compound, space group, system, theory, work function [eV]
Cu4Ge4Ta5(101), "I4/m, #87", 3.4 Å thick film, HSE12s, 4.26